## tetragonal Sc3Au2Zn (P4/mmm, no. 123)
PBEsol results
calculated band gap: 0.0 eV

## orthorhombic MnPd2 (Pnma, no. 62)
LDA results
calculated band gap: 0.0 eV

## monoclinic C10H8N2S2 (P21/c, no. 14), at 1.5 GPa
DSH results
calculated band gap: 4.6 eV

## monoclinic MoW6 (C2/m, no. 12), at 6 GPa
PBEsol results
calculated band gap: 0.0 eV

## monoclinic ordered Ga0.625Al0.375As (Cm, no. 8), at 4 GPa
LDA results
calculated band gap: 1.0 eV

## monoclinic ScBN2 (C2/m, no. 12)
rSCAN results
remark: doubtful: the gap is so narrow that the bands may be crossed or inverted
calculated band gap: 0.1 eV

## Ba3BiAs4 (Immm)
HSE06 results
calculated band gap: 0.0 eV

## monoclinic K4Co7O16 (P21, no. 4)
CAM-B3LYP results
calculated band gap: 4.6 eV

## Ba2CuSi2O7 (P-421m), at 2 GPa
r2SCAN0 results
calculated band gap: 5.2 eV

## hexagonal ordered Mg0.5Cd0.5Cl (P63/mmc, no. 194)
r2SCAN+rVV10 results
calculated band gap: 0.0 eV

## cubic molybdenum disulfide (Pa-3, no. 205), at 2 GPa
HSEsol results
calculated band gap: 0.0 eV

## C8H14O4 (P1), -1% biaxial strain in the (010) plane
r2SCAN0 results
remark: doubtful: the cell may not be fully relaxed
calculated band gap: 7.9 eV